Calculated properties

r2SCAN meta-GGA predicts that Mg substituting for Pt in VPt3 (Pm-3m) (1 in 24) has a lattice constant a of 3.902 Å, a mean distance from the doped site to its 12 nearest neighbours of 2.762 Å and a change in volume per atom of 0.252 %.